Calculated properties

HSE06 + spin-orbit coupling predicts that n-type carriers in AlBaH5 [Pna21] has a S (900 K, doping 1e+18 cm⁻³) of -763 μV K⁻¹, a S (900 K, doping 1e+19 cm⁻³) of -565 μV K⁻¹, a S (900 K, doping 1e+20 cm⁻³) of -367 μV K⁻¹ and a S (900 K, doping 1e+21 cm⁻³) of -175 μV K⁻¹.
r²SCAN predicts that AuGaO2 [P63/mmc] (remark: may be too low, without LO-TO splitting) has a highest phonon frequency ω_max of 720 cm^-1.